Computed values

* cubic CuIrMo₆ (Pm3̄), substitutional Li impurity at the Cu site (Li_Cu), 1 out of 4: SevenNet-0 (machine-learned potential) substitutional energy 0.11 eV
* tetragonal RhIr₂Fe (I4̄m2): DFT-PBEsol volume per atom 13.3 Å³ per atom
* Y3Zn2Ga (P4/mmm), neutral Zn vacancy, 24-atom cell, from the pure elements: DFT (r2SCAN) E_f 1.41 eV
* orthorhombic InLuO₃ (Pnma), substitutional Sn impurity at the In site (Sn_In), 1 out of 8: vdW-DF-cx calculated largest Eg near the Fermi energy 2.408 eV, calculated gap between the highest occupied and lowest unoccupied levels 0.000 eV
* Y5Ge3O (P63/mcm), N substituting for O, 1 in 4: hybrid DFT (HSE06) N(E) within ~0.4 eV of EF 0.279 states/eV per atom
* rhombohedral Mo₂V₃ (R3̄m), neutral vanadium-on-Mo antisite defect, calculated in a cell of 35 atoms: DFT-PBEsol N(E) within ~0.4 eV of EF 1.017 states/eV per atom
* Pd5Au2Te (I4/mmm): PET-OMAD-S (machine-learned potential) lowest zone-center optical phonon frequency (negative if imaginary) 73.37 cm^-1
* trigonal TlScGeCl₆ (P312): hybrid DFT (HSE06) calculated energy band gap 4.29 eV
* rhombohedral GeCr₂VSe₆ (R3): MACE-MPA-0 (machine-learned potential) bulk modulus K 57 GPa
* Au5AgZn4 (P4/mmm), (110) surface, 4.3 Å film: hybrid DFT (HSE06) calculated energy band gap 0.00 eV
* tetragonal ZnMg₅O₆ (P4̄m2), (110)-oriented surface, 4.0-Å-thick slab: hybrid DFT (HSE06) calculated energy band gap 2.61 eV
* tetragonal GaAu₂La₂ (P4/mbm), (100)-oriented surface, 7.9-Å-thick slab: DFT (r2SCAN) (remark: doubtful) N(E) within ~0.2 eV of EF 0.871 states/eV per atom
* orthorhombic In₃PtPrMg (Pmma): MVS total magnetic moment per atom 0.40 Bohr magnetons per atom
* rhombohedral NiBa₃O₄ (R3̄c): r2SCAN0 total magnetic moment per cell 8 Bohr magnetons, largest on-site spin moment 1.626 Bohr magnetons
* tetragonal Si₂C (I4₁/amd): r2SCAN-L ΔHf 0.19 eV/atom
* Ni2AuIn (P4/mmm): DFT (r2SCAN) (remark: doubtful: the average over energy may be far from the value at the Fermi level itself, and can even change the other way) N(E) within ~0.4 eV of EF 0.550 states/eV per atom
* PdAg2 (Pnma): MACE-MPA-0 (machine-learned potential) ΔHf -0.02 eV/atom
* TaNbC2 (R3m), (11-20) surface, 9.3 Å film: DFT (r2SCAN) surface energy γ 3.48 J/m^2
* trigonal FeMnSi (P3m1), neutral Si-on-Mn antisite defect (Si_Mn) (14-fold site), 36-atom cell, chemical potentials of the pure elements: DFT (r2SCAN) (remark: not the ground state; doubtful) E_f -0.11 eV
* β-FeB₄O₇: vdW-DF2 largest on-site spin moment 3.562 Bohr magnetons
* hexagonal HCoOCl (P6₃mc), substitutional Fe impurity at the Co site (Fe_Co), x_Fe = 5.56%: DFT-PBEsol calculated gap between the highest occupied and lowest unoccupied levels 0.060 eV
* antiperovskite Na₃TeH, neutral interstitial Cu (Cuᵢ), 40-atom cell, chemical potentials of the pure elements: hybrid DFT (HSE06) (remark: doubtful: it includes the strain energy of another functional's geometry) E_f 3.12 eV
* PdGeS3 (Cmc21), sheet, 2 layers: r2SCAN+rVV10 calculated direct band gap 1.265 eV
* tetragonal V₅Ba₂O₉ (P4/mmm), substitutional N impurity at the O site (N_O) (site 4 of 4), 1 out of 18: r2SCAN+rVV10 substitutional energy 3.04 eV
* tetragonal AuPd₃ (I4/mmm), (100)-oriented surface, 5.9-Å-thick slab: r2SCAN+SOC work function φ 5.14 eV
* hexagonal Ni₆Ge₂Si (P6̄2m), (101̄0)-oriented surface, 11.1-Å-thick slab: hybrid DFT (HSE06) work function φ 4.88 eV
* monoclinic Co₂Mn₃ (C2/c): DFT-PBEsol lattice parameter a 8.135 Å, lattice parameter b 4.250 Å, cell length c 6.252 Å, volumetric mass density 9.317 g/cm3, nearest-neighbor distance averaged over all atoms 2.378 Å, cell angle beta (conventional cell) 111.2 degrees
* L12 Rh₃Ta (Pm3̄m), substitutional Sb impurity at the Rh site (Sb_Rh), 1 out of 24: r2SCAN+SOC N(E) within ~0.4 eV of EF 0.498 states/eV per atom
* hexagonal GaCoY (P6̄2m), (101̄0)-oriented surface, 11.9-Å-thick slab: DFT (r2SCAN) N(E) within ~0.2 eV of EF 0.836 states/eV per atom
* triclinic SnBa₂Te₃ (P1̄): DFT (r2SCAN) lattice parameter a 6.983 Å, lattice parameter b 8.432 Å, cell length c 9.698 Å
* orthorhombic Zn₂CdSTeSe (I2₁2₁2₁): DFT-PBEsol ΔHf -0.42 eV/atom
* monoclinic GaZn₂NiIr₂Zr₃ (Cm), substitutional Sc impurity at the Zr site (Sc_Zr) (site 1 of 2), 1 out of 9: MACE-MPA-0 (machine-learned potential) substitutional energy -0.07 eV